Calculated properties

Q: What does binary-encounter-Bethe (BEB) theory on Hartree-Fock orbitals with an ωB97M-V threshold give for gaseous PCl2(NiPr2) (name: dichloro(diisopropylamino)phosphine) (remark: not checked against measurements)?
A: The total electron impact ionisation cross-section at 70 eV is 26.4 Å², the total electron impact ionisation cross-section at 100 eV is 25.7 Å², the total electron impact ionisation cross-section at 200 eV is 20.3 Å², the total electron impact ionisation cross-section at 500 eV is 11.8 Å² and the total electron impact ionisation cross-section at 1000 eV is 7.13 Å².